{"compound": "amorphous Ge49Te33Se18", "method": "r2SCAN with HSE06's shift", "remark": "a learned potential made the glass", "index of refraction (n) for 1550 nm light": 4.436}
{"compound": "amorphous Si88Ti7Al5 oxide", "method": "r2SCAN+rVV10", "remark": "a learned potential made the glass", "mass density (ρ) [g/cm^3]": 2.320, "modulus of elasticity in tension [GPa]": 67.219, "average number of nearest neighbors per cation": 4.034, "average bond length d_avg [Å]": 1.640, "energy of formation from the elements [eV/atom]": -2.986}
{"compound": "B12Co18Fe70 metallic glass", "method": "r2SCAN meta-GGA", "remark": "a learned potential made the glass", "phonon heat capacity Cv(500 K) in the harmonic approximation [J g⁻¹ K⁻¹]": 0.466, "phonon heat capacity Cv(600 K) in the harmonic approximation [J g⁻¹ K⁻¹]": 0.473}
{"compound": "a-As6In10S71Si13", "method": "r2SCAN+rVV10", "remark": "a learned potential made the glass; its conductivities tend to be high", "minimum thermal conductivity κ_min at 300 K from the Cahill model [W/mK]": 0.35, "Cahill-Pohl minimum thermal conductivity at high temperature [W/mK]": 0.35, "longitudinal sound speed cL [km s⁻¹]": 2.72, "transverse sound speed cT [km s⁻¹]": 1.47}